Simulation summary

Q: What does r2SCAN give for Pb2YbF6 (space group #189) (remark: the magnetic order is undecided)?
A: The max. atomic moment is 0.41 Bohr magnetons, the saturation magnetic polarisation Js is 0.04 T, the unsigned degree of spin polarisation at EF is 90 % and the energy of the lowest non-ferromagnetic order relative to the ferromagnetic state is 0.0 meV per magnetic atom.

Q: What does r2SCAN+U give for MnHfO3 (space group Pnma)?
A: The max. atomic moment is 4.19 Bohr magnetons, the saturation magnetic polarisation Js is 0.00 T and the energy of the lowest non-ferromagnetic order relative to the ferromagnetic state is -13 meV per magnetic atom.